First-principles data

[HSE06] Cs2VF6 in P-3m1, no. 164: calculated minimum vertical gap between the valence and conduction bands = 3.34 eV
[r2SCAN+U] Cs2Co2O5 in Cmc21: maximum local magnetic moment = 2.79 Bohr magnetons, saturation magnetization = 0.00 T, lowest energy among non-FM spin configurations, referenced to FM = -276 meV per magnetic atom